Calculated properties

Compound & Symmetry & Case & Method & Remark & Result \\
\hline
Y$_{3}$GaO$_{6}$ & Cmc2$_{1}$, no. 36 & - & r²SCAN & - & powder d$_{eff}$ 0.98 pm/V; largest second-harmonic generation d coefficient for all-parallel polarisations 1.66 pm/V; Miller's delta 0.043 pm/V \\
Co21Sn2B6 & Fm-3m & at 600 K & r²SCAN & - & median MFP of heat-carrying phonons 12 nm; median heat-carrier speed 2.9 km s⁻¹; median lifetime of the phonons responsible for heat conduction 4.1 ps \\
Sr$_{5}$OS$_{4}$ & I4, no. 79 & - & r2SCAN and r2SCAN+rVV10 & signs depend on the cell's orientation & electro-optic tensor element r$_{51}$ 0.78 pm/V; electro-optic tensor element r$_{13}$ 0.70 pm/V; electro-optic tensor element r$_{33}$ -0.24 pm/V; electro-optic tensor element r$_{41}$ -0.04 pm/V \\
3R-MoSe$_{2}$ & - & - & r2SCAN+rVV10 & - & ∂P$_{a}$/∂T at constant strain at room temperature 1.7 MPa/K; b-axis thermal pressure coefficient at room temperature 1.7 MPa/K; temperature derivative of thermal pressure in the c direction at room temperature 0.62 MPa/K \\
monoclinic double perovskite Sr$_{2}$YNbO$_{6}$ & - & - & r²SCAN & - & frequency of the highest phonon mode 780 cm-1; ⟨ω$_{ph}$⟩ 300 cm-1; Debye temperature from the mean phonon frequency 575 K; largest frequency gap in the phonon band structure 145 cm-1; ZPVE 55.8 meV/atom; mass-specific isochoric heat capacity at 298 K 0.451 J g⁻¹ K⁻¹ \\
ZnTiO3 & R-3c & holes & r2SCAN + spin-orbit coupling & - & Seebeck coefficient at 900 K and a carrier concentration of 1e+18 cm⁻³ 857 μV K⁻¹; Seebeck coefficient at 900 K and a carrier concentration of 1e+19 cm⁻³ 659 μV K⁻¹; Seebeck coefficient at 900 K and a carrier concentration of 1e+20 cm⁻³ 461 μV K⁻¹; Seebeck coefficient at 900 K and a carrier concentration of 1e+21 cm⁻³ 269 μV K⁻¹ \\
GaAlSbAs & R3m, no. 160 & at 300 K & r2SCAN+rVV10 & - & third- to second-order force ratio F$_{3}$/F$_{2}$ in percent at classical thermal displacements 16; percentage contribution of four-phonon processes to the scattering of heat-carrying phonons 13; percent of lattice heat conduction due to interband phonon tunneling 0.00 \\
BaCa$_{2}$Ti$_{2}$O$_{7}$ & I4/mmm, no. 139 & - & r²SCAN & - & calculated smallest direct gap 2.45 eV \\
Zr2O(AsO4)2 & C2/m & at 300 K & r²SCAN & - & lattice thermal conductivity κ$_{L}$ 3.4 W m⁻¹ K⁻¹; k$_{L}$ (no isotope scattering) 3.4 W m⁻¹ K⁻¹; lattice thermal conductivity including grain-boundary scattering (100 nm grains) 2.8 W m⁻¹ K⁻¹; phonon thermal diffusivity 1.6 mm²/s; ρc_v 2.10 MJ/(m³ K); anharmonic phonon line width in % of frequency (heat-capacity-weighted average) 2.7 \\
monoclinic AlNbO$_{4}$ & - & conduction electrons & HSE06 + spin-orbit coupling & - & Seebeck coefficient at 900 K and a carrier concentration of 1e+18 cm⁻³ -749 μV K⁻¹; Seebeck coefficient at 900 K and a carrier concentration of 1e+19 cm⁻³ -551 μV K⁻¹; Seebeck coefficient at 900 K and a carrier concentration of 1e+20 cm⁻³ -354 μV K⁻¹; Seebeck coefficient at 900 K and a carrier concentration of 1e+21 cm⁻³ -166 μV K⁻¹ \\
BaGa$_{2}$Se$_{2}$S$_{2}$ & Cccm, no. 66 & at 600 K & r2SCAN+rVV10 & - & lattice thermal conductivity κ$_{L}$ 1.7 W m⁻¹ K⁻¹; k$_{L}$ (no isotope scattering) 1.7 W m⁻¹ K⁻¹; lattice thermal conductivity including grain-boundary scattering (100 nm grains) 1.3 W m⁻¹ K⁻¹; phonon thermal diffusivity 1.1 mm²/s; ρc_v 1.50 MJ/(m³ K); anharmonic phonon line width in % of frequency (heat-capacity-weighted average) 4.2 \\
C-type Lu$_{2}$Si$_{2}$O$_{7}$ & - & at 600 K & r²SCAN & - & frequency at 50% cumulative lattice thermal conductivity 59 cm-1; frequency at 90% cumulative lattice thermal conductivity 330 cm-1 \\
TlSbP$_{2}$S$_{6}$ & P2$_{1}$, no. 4 & conduction electrons & r2SCAN + spin-orbit coupling & - & maximum S²σ/τ at room temperature 6.5 ×10¹⁰ W/(m K² s); maximum S²σ/τ at 600 K 14 ×10¹⁰ W/(m K² s); maximum S²σ/τ at 900 K 17 ×10¹⁰ W/(m K² s) \\
Ba$_{2}$Zn(BO$_{3}$)$_{2}$ & R-3m, no. 166 & - & HSE & - & high-frequency dielectric constant 3.34; optical index n 1.83; birefringence δ 0.117; below-bandgap Fresnel reflectance 0.086; α$_{e}$ 14.4 Å³ per formula unit \\
Ba$_{3}$HfIr$_{2}$O$_{9}$ & P6$_{3}$/mmc, no. 194 & - & r²SCAN & without LO-TO splitting & ω$_{max}$(Γ) 800 cm-1 \\
rock-salt PrP & - & - & r2SCAN + spin-orbit coupling & The undoped crystal's own electrons and holes change the coefficient by 10 μV/K or more up to 10²⁰ per cm³ at 300 K, up to 10²¹ at 600 K and up to 10²¹ at 900 K, and the second set's often at heavier doping and lower temperature too. Those values, of which some even have their sign reversed, hang on the overlap, and on giving electrons and holes the same relaxation time. r2SCAN can close a real gap. In the DFT code and without spin-orbit coupling, HSE06 gives these bands no gap & relaxation-time-normalized electrical conductivity of the undoped crystal at room temperature 53 ×10¹⁸ per Ω m s; relaxation-time-normalized electrical conductivity of the undoped crystal at 600 K 56 ×10¹⁸ per Ω m s; relaxation-time-normalized electrical conductivity of the undoped crystal at 900 K 60 ×10¹⁸ per Ω m s \\